Calculated properties

crystal; case; functional; remark; Re character of the CBM [%]; conduction-band-edge spin splitting ΔE_c (minority − majority) [eV]
Re-doped 2H-MoTe2 (P63/mmc) with 2% of Mo sites substituted (2.6×10²⁰ cm⁻³); no SOC, bulk layered, periodic neutral dopants at the undoped r2SCAN+rVV10 lattice constants, mm2 site; r2SCAN on r2SCAN+rVV10 geometries; "not checked against measurements; another form is close in energy, and other methods may prefer it"; 1.9; -0.004